Calculated properties

Within rev-vdW-DF2, an ordered monolayer of the sulfonic acid C4H10O3S (R-SO3H → RSO3* + H*, R = butyl, H* on a surface anion) on bare MgO(100) (4.55 molecules per nm², 2 per cell) (remark: this kind of calculation missed its lab check; such changes were mostly too negative) is found to have a coating-induced work function change Δφ from the vacuum level shift under flat-band conditions of 1.32 eV.
the reaction AlI3* → AlI2* + I* on Al/Sc-terminated Al3Sc(111) precovered with 2.5 (MeCp) per nm² (2.03 nm² cell) was studied in optB88-vdW//rev-vdW-DF2 (remark: the same calculation in rev-vdW-DF2 missed its lab check on clean surfaces' barriers; the surface itself rearranges; may include a further rebuilding of the surface; the clean surface's cell may differ in width), where its change in apparent activation energy relative to the clean surface, both measured from the gas phase equals 0.76 eV.
An O atom (bonded to 3 Ga at 1.85 to 1.94 Å) (the higher in coupling of 2 such) in amorphous In-Ga-O with In:Ga = 1:5 (defect-free, melt-quenched sample 5) was studied in HSE06 on r²SCAN geometries (remark: such values missed their lab check; a learned potential made the glass), where its ¹⁷O NMR quadrupolar coupling parameter C_Q equals 6.68 MHz.
Within TASK on r²SCAN geometries, P6_3mc ZnO with a substitutional Ce_Zn concentration of 8.8×10²⁰ cm⁻³ (2.08% of Zn sites) (neutral dopant superlattice, lattice fixed at the undoped r2SCAN value, C_s site, without SOC) (remark: not checked against measurements; another form is close in energy, and other methods may prefer it; the relaxation didn't fully converge) is found to have a mean energy of the second-lowest majority-spin Ce f level in the conduction band (above the valence band edge) of 4.03 eV, a bottom of the second-lowest majority-spin Ce f level in the conduction band (above the valence band edge) of 3.68 eV, a top of the second-lowest majority-spin Ce f level in the conduction band (above the valence band edge) of 4.28 eV, a filling of the second-lowest majority-spin Ce f level in the conduction band of 0.0 % and a share on Ce of the second-lowest majority-spin Ce f level in the conduction band of 90 %.
the dissociation of adsorbed Ti(CH3)Cl3 into adsorbed Ti(CH3)Cl2 and Cl on the Si/Ti-terminated Ti5Si3(0001) surface was studied in harmonic transition-state theory on r²SCAN+rVV10//rev-vdW-DF2 (remark: the same calculation in rev-vdW-DF2 missed its lab check on barriers; run without spin, with rev-vdW-DF2's change with spin added; the program warned about an electronic state; it probably has a faster way to split), where its log10 of the forward rate constant in s⁻¹ at 200 °C equals 11.4, its log10 of the forward rate constant in s⁻¹ at 300 °C equals 11.7, its log10 of the forward rate constant in s⁻¹ at 400 °C equals 11.8, its log10 of the site-normalized backward rate constant in s⁻¹ at unit coverages, 300 °C equals -6.0 and its log10 of the reactive sticking probability at 300 °C equals 0.0.
Within HSE06 on r²SCAN geometries, an In atom (with a share of the trapped electrons; neighbours O at 2.16, 2.24, 2.26 and 2.27 Å; nearest metal In at 2.87 Å; 1.71 Å from the defect) at an O vacancy with one H 2.6 Å away (charge -1; as H on metal; the missing O was bonded to 3 In; the metals nearest to the vacant site are In at 1.7 Å, In at 1.8 Å, In at 2.3 Å, In at 3.1 Å and Ga at 3.4 Å) in amorphous In-Ga-Zn oxide (In:Ga:Zn = 2:1:1) (remark: such values missed their lab check, which had only other elements; a learned potential made the glass; it may ionize in a larger cell; metals trap two of the electrons, and in HSE06 such forms are almost never as stable as charge +1) is found to have a C_Q(¹¹⁵In) of -276 MHz and a quadrupole asymmetry parameter η of 0.21.
A rhodium-for-hafnium substitution (RhHf) in HfZrO4 (HZO) (space group Pc) (polar orthorhombic phase, Hf and Zr in alternate (001) planes, charge -2, spin 1/2, about C1 symmetry, nucleus: O with 2 Zr at 2.14 to 2.22 Å, 1 Rh at 2.15 Å and 1 Hf at 2.22 Å, 2.15 Å from the atom with the most spin) was studied in DD-PBE0 on HSE06 geometries, where its isotropic hyperfine interaction with the oxygen-17 nucleus equals -9.05 MHz, its ¹⁷O anisotropic HFCC A_aniso (A∥ = A_iso + 2A_aniso) equals -1.34 MHz, its ¹⁷O nuclear quadrupole coupling e²Qq/h equals -1.81 MHz and its integrated spin magnetization in the atom's Voronoi volume equals 0.005 electrons.
Within HSE06, interstitial Na in α-NbO2 (space group I41/a) (remark: a lower state may be missing; this method missed its lab check on levels) is found to have a no-phonon line energy for hole trapping by the defect in charge state 0 of 1.22 eV, a Franck-Condon shift d_FC for capture of a hole by a center of charge 0 of 0.35 eV, an avg. phonon energy (h⁺ capture at q = 0) of 75 meV, a S (Huang–Rhys, lower bound) for h⁺ capture at q = 0 of 4.7, a classical barrier height E_b for nonradiative h⁺ capture at q = 0 of 0.53 eV and a peak photon energy emitted if hole capture by the 0 charge state is radiative of 0.87 eV.
Within r2SCAN, GaSb (gallium antimonide) (space group F-43m) (under (111)[1-10] shear, all other stress components relaxed) is found to have a shear stress based on instantaneous area at a shear strain γ of 1.4% of 0.39 GPa, a shear stress based on instantaneous area at a shear strain γ of 3.5% of 1.00 GPa, a shear stress based on instantaneous area at a shear strain γ of 7% of 1.96 GPa, a shear stress based on instantaneous area at a shear strain γ of 10.5% of 2.82 GPa, a shear stress based on instantaneous area at a shear strain γ of 14% of 3.56 GPa and a shear stress based on instantaneous area at a shear strain γ of 17.5% of 4.15 GPa.
Ca on Zr's site next to Si on Zr's site in monoclinic ZrO2 (space group P21/c) (charge -1, spin 1/2, about C1 symmetry, nucleus: O with 3 Zr at 2.03 to 2.14 Å, 2.73 Å from the atom with the most spin) was studied in PBEsol on HSE06 geometries (remark: this charge is never the stable one), where its isotropic hyperfine interaction with the oxygen-17 nucleus equals -4.84 MHz, its ¹⁷O anisotropic HFCC A_aniso (A∥ = A_iso + 2A_aniso) equals -7.16 MHz, its ¹⁷O nuclear quadrupole coupling e²Qq/h equals -0.44 MHz and its integrated spin magnetization in the atom's Voronoi volume equals 0.046 electrons.
Within r²SCAN+rVV10, the reaction GaCl3(g) → GaCl2* + Cl* (dissociative adsorption) at the two atoms of one dimer (bare As and bare As) on bare InAs(001)-β2(2×4) (top dimer, 2.96 nm² surface cell) (remark: not checked against measurements) is found to have a ΔE_ads before reaction (negative if bound) of -1.76 eV, a product energy referenced to the separated reactants of 0.29 eV and a ΔE_rxn from the separated reactants to the product, at the most favourable site found of -0.67 eV.
Ag at the Σ11 (113)[1-10] symmetric tilt grain boundary in bcc Mo (one solute atom per 0.99 nm²) was studied in PBEsol (remark: only its sign in r2SCAN was checked against measurements), where its ΔW_sep per solute atom (Rice-Wang), solute at the most stable site of either fracture surface, negative for embrittlement equals -1.01 eV.
a shorted capacitor of polar (Pca21) Hf0.5Zr0.5O2 (001) on Ti-ended TiN(111) and under Ta(110) (8 cation planes thick, ordered alloy, rock-salt TiN and bcc Ta strained to fit the film, abrupt single-domain model, polarization counted from cubic fluorite, polarized away from the top interface, planes counted from the interface that the polarization points away from) was studied in r²SCAN+rVV10 (remark: not checked against measurements; the film became distorted at an interface), where its out-of-plane polar cation–anion displacement δ_z in cation plane 2 equals 0.25 Å, its out-of-plane polar cation–anion displacement δ_z in cation plane 3 equals 0.26 Å, its out-of-plane polar cation–anion displacement δ_z in cation plane 4 equals 0.26 Å, its out-of-plane polar cation–anion displacement δ_z in cation plane 5 equals 0.26 Å, its out-of-plane polar cation–anion displacement δ_z in cation plane 6 equals 0.26 Å and its out-of-plane polar cation–anion displacement δ_z in cation plane 7 equals 0.17 Å.
A beryllium-for-aluminum substitution neighboring a hafnium-for-aluminum substitution (BeAl–HfAl) in wurtzite aluminum nitride (defect charge +1, C1 point symmetry) was studied in RPBE at r²SCAN's lattice, where its mean Be–N distance (defect Be to 3 N neighbours) equals 1.706 Å.
Within r²SCAN on HSE06 geometries, a manganese-for-gallium substitution neighboring interstitial nitrogen (Mn_Ga–N_i) in hexagonal gallium nitride (charge +1, spin 2, about Cs symmetry, nucleus: Ga with 4 N at 1.94 to 1.97 Å, 3.16 Å from the atom with the most spin, mean of 2 alike) (remark: a state with opposed spins is lower; not HSE06's ground state; the sign means little, as η is near 1) is found to have a ⁶⁹Ga quadrupole coupling constant of 6.90 MHz.
Within binary-encounter-Bethe (BEB) theory on Hartree-Fock orbitals with an ωB97M-V threshold, gaseous Sn(nBu)Cl3 (name: butyltrichlorotin) (remark: this method missed its lab check) is found to have a peak total electron-impact ionisation cross-section of 22.3 Å².
The removal of one surface atom as InO(g) on InP(110) + 2.0 O/nm² (adsorbed on the bare surface) (surface area of 1.47 nm² per cell) was studied in rev-vdW-DF2//r²SCAN+rVV10 (remark: not checked against measurements; a rebuilt layer, which a real surface needn't reach; an upper bound), where its lowest removal energy found among the sites, with any ligands supplied by the surface equals 6.69 eV.
Within HSE06, F on O's site next to Zr on Al's site in α-Al2O3 (space group R-3c) (in its lowest form at each charge) (remark: the supercell may bias an open shell's anisotropy; not checked against measurements) is found to have a formation energy relative to the unstrained crystal at -1.5% hydrostatic volume strain, charge +1, Fermi energy at the valence band edge of 326 meV, a formation energy relative to the unstrained crystal at +1.5% hydrostatic volume strain, charge +1, Fermi energy at the valence band edge of -319 meV, a formation energy at -2% (001) biaxial strain relative to the unstrained crystal, charge state +1, Fermi level at the valence band maximum of 708 meV, a formation energy at +2% (001) biaxial strain relative to the unstrained crystal, charge state +1, Fermi level at the valence band maximum of -535 meV, a formation energy at -1% strain under [100] uniaxial stress relative to the unstrained crystal, charge state +1, energetically most favourable orientation, Fermi level at the valence band maximum of 98 meV and a formation energy at +1% strain under [100] uniaxial stress relative to the unstrained crystal, charge state +1, energetically most favourable orientation, Fermi level at the valence band maximum of -121 meV.
Within r²SCAN+rVV10, the reaction Si-OH + H2S → Si-SH + H2O of one molecule with one Si-OH bond in amorphous SiO2 (OH/Si = 1/6, modeled as Si36O75H6) (at one 1.61 Å bond picked as typical, with the attacked Si bonded to 4 O, and the leaving O to 1 H and 1 Si at an angle of 117° to the bond, at the transition state) (remark: the glass is a bond-switching model; the highest of 2 saddles; a higher saddle may lie on the way) is found to have a partial-Hessian imaginary frequency (remaining host atoms fixed) of 55 cm⁻¹, a separation between the Si under attack and the departing O of 2.24 Å, a r(Si_attacked–S_molecule) of 2.17 Å, a separation between the incoming molecule's S and the transferred H of 2.36 Å and an O(leaving)–H(transferred) distance of 0.97 Å.
the Rh(111)/Pca2_1-Hf0.5Zr0.5O2(111)/Rh(111) junction in short circuit (6 cation planes thick, ordered alloy, fcc Rh strained to fit the film, abrupt single-domain model, polarization counted from cubic fluorite, with 1/2 O added for each outermost cation at its top interface) was studied in PBEsol on r²SCAN+rVV10 geometries (remark: not checked against measurements; such voltages were far off in lab checks, mostly with the wrong sign), where its (φ_n^top − φ_n^bottom)/e at zero displacement field equals 0.44 V.
the reaction H2O* → OH* + H* on Al/Ru-terminated RuAl(110) was studied in harmonic transition-state theory on r²SCAN+rVV10//rev-vdW-DF2 (remark: the same calculation in rev-vdW-DF2 missed its lab check on barriers; the slab's lower magnetic state isn't used), where its log10 of the forward rate constant in s⁻¹ at 200 °C equals 7.4, its log10 of the forward rate constant in s⁻¹ at 300 °C equals 8.2, its log10 of the forward rate constant in s⁻¹ at 400 °C equals 8.8, its log10 of the site-normalized backward rate constant in s⁻¹ at unit coverages, 300 °C equals -0.5 and its log10 of the reactive sticking probability at 300 °C equals -1.3.
W(NtBu)2(NMe2)2 adsorbed on fluorinated bixbyite In2O3(111), with 3.4 bridging F per nm² (coverage 0.56 per nm², intact) was studied in r²SCAN+rVV10 (remark: a bond of the surface opens), where its shortest adsorbate–surface W–O distance equals 2.36 Å, its shortest adsorbate–surface N–In distance equals 2.28 Å, its shortest adsorbate–surface W–F distance equals 2.23 Å, its largest W-N bond length change, adsorbed minus free molecule equals 0.155 Å, its largest C-N bond length change, adsorbed minus free molecule equals 0.032 Å and its largest C-H bond length change, adsorbed minus free molecule equals 0.010 Å.
C trapped at a vacancy of Ti in TiAlN2 (space group I41/amd) (C next to 1 N, one Al atom moved from its own site to a site of Ti, host N displaced off the lattice sites, including the vacancy's formation, C taken from diamond, removed Ti referred to the pure element) was studied in r2SCAN (remark: not checked against measurements; a site further from the vacancy may bind it more), where its solution energy E_sol excluding zero-point energy equals 6.87 eV.
Re_6/θ-TaN(0001) with 1 ML NH occupying the next N sites (non-reacted adsorption configuration) was studied in PBEsol (remark: the same calculation in r2SCAN+rVV10 missed its lab check; a lower flat form between the capping groups may have been missed; rests on an intact structure that is metastable against reacting with the surface; an idealized termination), where its heaped or upright minus flat-lying energy difference equals -7.24 eV.
Within ωB97M(2) with measured sublimation enthalpies and rev-vdW-DF2's formation energy of the solid, the reaction Al(CH3CH(CH2)CH3)3(g) + NiCp(NO)(g) → NiAl(s) + 4/5 CpH(g) + CH3CH(CH3)CH3(g) + 2 CH3C(CH2)CH3(g) + CO(g) + 3/5 H2(g) + 1/2 N2(g) (remark: the same calculation in ωB97M-V missed its lab check) is found to have a reaction enthalpy at 298 K of -1.63 eV.
Within r²SCAN on r²SCAN+rVV10 geometries, a surface O atom (bonded to H, O and Hf; accepting an H bond from O; 0.8 Å above the adsorbate-free surface's top heavy atom) beside reacted XeF2 (split into Xe (with no bond to the surface) and 2 × F (on Hf)) on OH-terminated m-HfO2(001) (7.6 bridging OH nm⁻²) (surface coverage 0.95 nm⁻²) (remark: other products may be lower; less sure, as electrons probably drifted into a level that the hole pulls down) is found to have a Bader charge of O with the core hole (hole charge included) of -0.48 e.
A germanium substitutional neighboring a nitrogen substitutional (GeSi–NSi) in diamond cubic silicon (spin magnetic moments of 0 and 1 μB in charge states +1 and 0, respectively) was studied in HSE06 (remark: such values missed their lab check), where its energy released on relaxing charge state +1 from the equilibrium geometry of charge state 0 to its own equals 0.26 eV, its Huang–Rhys factor in charge state +1, starting from the geometry of charge state 0 equals 15, its effective mode energy in charge state +1, one-dimensional +1/0 configuration coordinate equals 18 meV, its energy released on relaxing charge state 0 from the equilibrium geometry of charge state +1 to its own equals 0.42 eV, its Huang–Rhys factor in charge state 0, starting from the geometry of charge state +1 equals 23 and its effective mode energy in charge state 0, one-dimensional +1/0 configuration coordinate equals 18 meV.
Within r2SCAN, ZrSi2 (zirconium disilicide) (space group Cmcm) (C49 structure with c < a < b, shearing of (100) planes toward [001], other stresses fully relaxed) is found to have a lowest vibrational frequency of a small supercell strained 7% in shear (rigid translations removed, imaginary shown as negative) of 3.65 THz and a lowest vibrational frequency of a small supercell strained 10.5% in shear (rigid translations removed, imaginary shown as negative) of 2.46 THz.
Within transition-state theory on HSE06-D3(BJ)//r²SCAN+rVV10 with a CCSD(T) cluster correction, the etch step (*O)3Si(OCH3) + H2O(g) → (*O)2Si(OCH3)(OH) + *OH (H2O breaking the Si-O back bond) on (101) face of α-cristobalite SiO2 carrying 4.9 OCH3 per nm² (simulation cell of 1.63 nm²) (remark: r2SCAN+rVV10 missed its lab check on barriers) is found to have a log10 of the forward rate per vacant site (s⁻¹) from the gas at a reactant partial pressure of 1 Torr and 25 °C of -24.5, a log10 of the forward rate per vacant site (s⁻¹) from the gas at a reactant partial pressure of 1 Torr and 250 °C of -13.3, a log10 of the forward rate per vacant site (s⁻¹) from the gas at a reactant partial pressure of 1 Torr and 600 °C of -7.1, a log10 of the forward rate constant (s⁻¹) at 25 °C, starting from the adsorbed reactant of -19.6, a log10 of the forward rate constant (s⁻¹) at 250 °C, starting from the adsorbed reactant of -6.2 and a log10 of the forward rate constant (s⁻¹) at 600 °C, starting from the adsorbed reactant of 0.9.
Within r²SCAN+rVV10, La/Mo co-substituted Pca2₁ ZrO2 (La on 12.5% of cation sites, Mo on 6.25% of cation sites) (σ = 0, single SQS configuration, Zr26La4Mo2O64) (remark: not checked against measurements) is found to have a tr(ε_∞)/3 of 5.13.
Within transition-state theory on PBEsol with r²SCAN+rVV10's prefactor, a phosphorus adatom on niobium (110) (remark: the same calculation in r2SCAN+rVV10 missed its lab check on barriers) is found to have an adatom hop rate per path along the easy diffusion direction at 25 °C of 42 s⁻¹, an adatom hop rate per path along the easy diffusion direction at 100 °C of 6800 s⁻¹, an adatom hop rate per path along the easy diffusion direction at 250 °C of 2.2e+06 s⁻¹ and an adatom hop rate per path along the easy diffusion direction at 400 °C of 5.5e+07 s⁻¹.
Within r2SCAN, an aluminum-for-iridium substitution (AlIr) in IrSi (iridium monosilicide) (space group Pnma) (element-rich limits at μ_i = μ_i(pure element) or where a vacancy formation energy reaches zero, other compounds neglected) (remark: not checked against measurements) is found to have a defect formation energy of dissolved Al, Ir-rich chemical potentials, bulk Al reference of 0.43 eV and a defect formation energy of dissolved Al, Si-rich chemical potentials, bulk Al reference of -1.04 eV.